According to r2SCAN+rVV10 shifted to the HSE06 gap, C12H15NO4S in P-1 has a refractive index at 589 nm (at 22° from c) of 1.58, a refractive index at 589 nm (at 27° from a) of 1.72 and a refractive index at 589 nm (at 48° from b) of 1.82.
At the r2SCAN+rVV10 level, CaGeTe2 in Pm shows an electrons per atom (filled shells, Ge 4s) of 1.9, a band centre from the valence band top (filled shells, Ge 4s) of -7.13 eV, an electrons per atom (filled shells, Ge 4p) of 2.2, an electrons per atom (filled shells, Te 5s) of 1.8, a band centre from the valence band top (filled shells, Te 5s) of -10.89 eV and an electrons per atom (filled shells, Te 5p) of 4.8.
According to r²SCAN, NdPtSn in P-62m has a wavelength (dip in reflectance) of 500 nm and a reflectance (dip in reflectance) of 43 %.
At the r²SCAN level, WPd9Cu2 in P4/mmm shows a permittivity at 633 nm (ε1) of -11 and a permittivity at 633 nm (ε2) of 28.
According to HSE, Ba2Ce3O8 in C2/m has a calculated band gap of 4.30 eV.
At the r2SCAN+rVV10 level, Cs3AuHF in P21/m shows a mean Bader charge (Cs) of 0.81 e, a mean Bader charge (Au) of -0.78 e, a mean Bader charge (H) of -0.76 e and a mean Bader charge (F) of -0.88 e.
According to r²SCAN, Sr2PtAu in P4/mmm has an interband ε2 (3 eV) of 8.0 and an interband ε2 (5 eV) of 4.1.
At the r²SCAN level, Ti4FeGe3 in I4/mcm shows a mean Bader basin volume (Ti) of 11.3 Å³, a mean Bader basin volume (Fe) of 13.3 Å³ and a mean Bader basin volume (Ge) of 20.9 Å³.